| compound | symmetry | case | method | remark | result | observed |
|---|---|---|---|---|---|---|
| Mg2TiSiO6 | R3 | - | DFT-r2SCAN | doubtful: it includes the strain energy of another functional's geometry | energy of formation -3.1 eV per atom | - |
| B2 CoFe | - | - | DFT-PBE | - | net moment 2.2 μB per atom | saturation moment per atom = 2.35 μB (CuZn type, 0 K, ordered state) |
| YCl3 | - | two-dimensional crystal | DFT (LDA) | doubtful | hole mass (harmonic mean over directions) 1.391 m_e | - |
| Ba5Fe4CO13 | Pm, No. 6 | - | DFT-r2SCAN | - | largest spin moment on one atom 3.990 μB | - |